Computed values

We ran LDA on a (001) slab of rock-salt CHf (11.4 Å thick film) and found that its average nearest-neighbor distance ⟨dNN⟩ is 2.246 Å, its distance between the top and bottom atomic planes of the slab is 9.155 Å and its minimum nearest-neighbour distance is 2.194 Å.
When the (110) surface of CuAl3 (P4/mmm) (3.9 Å film) is calculated with PBEsol, the average nearest-neighbor distance ⟨dNN⟩ is 2.608 Å, the distance between the top and bottom atomic planes of the slab is 2.111 Å and the minimum nearest-neighbour distance is 2.535 Å.